| Formula | Space group | System | Functional | Remark | Interatomic distance of the most elongated Zr-B neighbor pair at 27.6% applied shear strain [angstrom] |
|---|---|---|---|---|---|
| ZrB$_2$ | P6/mmm | structure type AlB$_2$, shear plane (10$\bar{1}$0), shear direction [0001], other σ$_{ij}$ = 0 | r2SCAN meta-GGA | past the peak, where the crystal may have given way | 2.796 |